First-principles data

With r2SCAN+rVV10//rev-vdW-DF2, we obtain for the reaction Ir(C2H4)2(acac)* → Ir(C2H4)(acac)* + C2H4* on Ir(211) precovered with 1.6 acac per nm² (1.82 nm² cell, acac: acetylacetonate) (remark: the same calculation in rev-vdW-DF2 missed its lab check on clean surfaces' barriers; the layer has a lower arrangement that the search missed; the barrier may be too high, as the path starts above the reactants' lowest state; the layer rearranges into a higher form than its reference, and a lower one may exist; the search may have missed a lower arrangement of the layer; DFT didn't follow the whole path; the clean surface's value is doubtful) an energy of the transition state less that on the clean surface, both relative to the gas of 1.55 eV.